crystal, symmetry, theory, E_f [eV per atom], experiment
33R-SiC, R3m, r2SCAN, -0.36, SiC (phase not stated): formation enthalpy = -15 kcal/mol (298 K)
orthorhombic GeS, -, rVV10, -0.43, formation enthalpy = -69 kJ/mol (orthorhombic)
SnGe2O6, "C222, orthorhombic", r²SCAN+rVV10, -1.60, -
PtCr4Si, "Pccm, orthorhombic", PBE, 0.04, -